Computed values

| Crystal | Symmetry | Method | Result |
|---|---|---|---|
| Ni2TiMgSb2 | I-42d | DFT (r2SCAN) | magnitude of the Ti quadrupole coupling constant 1.77 MHz; highest-frequency Ti NQR line 0.380 MHz; nickel electric field gradient (Vzz) 2.90 ×10²¹ V/m²; quadrupole asymmetry parameter for nickel 0.65; magnitude of the Ni quadrupole coupling constant 11.3 MHz; highest-frequency Ni NQR line 6.06 MHz |
| OsSc3C4 | Immm | DFT (r2SCAN) | single-crystal elastic constant C44 148 GPa; single-crystal elastic constant C55 126 GPa; single-crystal elastic constant C66 139 GPa |
| TaTlRb2Se4 | I-42m | r2SCAN+rVV10 | electron effective mass mn* (density of states) 1.1 m_0; effective conduction band density of states (300 K) 2.9e+19 cm^-3; ΔE to next CB 0.50 eV; hole effective mass 1.2 m_0; valence-band density-of-states effective mass 5.8 m_0; effective density of states at the valence band edge at 300 K 3.5e+20 cm^-3 |
| C2H5CuO4P | P21/c | r2SCAN+rVV10 | effective density of states at the valence band edge at 300 K 1.3e+21 cm^-3; energy offset ΔE to the next same-spin valence band 0.01 eV |
| Zn2Sr3Si4 | C2/m | DFT (r2SCAN) | single-crystal elastic constant C46 -10.7 GPa |
| Fe2Nb2Y | I4/mmm | DFT (r2SCAN) | perceptual lightness L* 79; a* -1; b* -1; C* 1 |
| CdPt5As | P4/mmm | DFT (r2SCAN) | ωp 4.40 eV; root-mean-square Fermi velocity 5.40 ×10⁵ m/s; ρ0λ product 15.5 ×10⁻¹⁶ Ω m²; minimum unscreened plasma frequency 4.29 eV; max. plasma freq. 4.46 eV; ρ × λ (best axis) 15.4 ×10⁻¹⁶ Ω m² |
| SnCoF6 | R-3 | r2SCAN+U | elastic shear modulus 26.5 GPa; E-modulus 58.7 GPa; negative ratio of transverse to axial strain 0.11; crystallographic density Dx 4.51 g/cm^3; inverse volume compressibility 20.7 GPa; A^U 3.8 |
| 2H-TaLiSe2 | - | r2SCAN shifted to the HSE06 gap | theoretical onset–gap separation (E_onset − E_gap) 0.78 eV; lowest photon energy with direct absorption coefficient α_dir ≥ 10 μm⁻¹ 1.85 eV; α_dir(589 nm) 14 per μm; ideal solar cell efficiency η (thickness L = 0.5 μm, direct absorption) 12.8 % |
| La5SnSb4 | I4/m | r2SCAN+rVV10 | mean Bader charge on lanthanum atoms 1.55 e; mean Bader charge on tin atoms -1.46 e; mean Bader charge on antimony atoms -1.57 e |
| SnIn15O24 | C2 | DFT (r2SCAN) | single-crystal elastic constant C46 -0.5 GPa |
| Ga9Ni2Sr3 | Immm | DFT (r2SCAN) | ρλ along the worst axis 33.4 ×10⁻¹⁶ Ω m² |
| C6H4BCl3N2Se | C2/m | r2SCAN+rVV10 | bulk/shear modulus ratio 2.65; speed of longitudinal sound waves 3.00 km s⁻¹; vt 1.50 km s⁻¹; Debye-averaged speed of sound 1.69 km s⁻¹; θD 208 K; minimum lattice thermal conductivity κ_min 0.58 W/(m K) |
| TcSm6O12 | R-3 | DFT (r2SCAN) | effective hole mass parallel to the ab plane 35 m_0; hole effective mass along the c axis 3.5 m_0 |
| ZnIn2SeS3 | P1 | r2SCAN+rVV10 shifted to the HSE06 gap | theoretical onset–gap separation (E_onset − E_gap) 0.10 eV; lowest photon energy with direct absorption coefficient α_dir ≥ 10 μm⁻¹ 3.45 eV; α_dir(589 nm) 0.00 per μm; ideal solar cell efficiency η (thickness L = 0.5 μm, direct absorption) 13.0 % |
| Ac2PbSrO6 | R3 | DFT (r2SCAN) | E_form -2.73 eV/atom |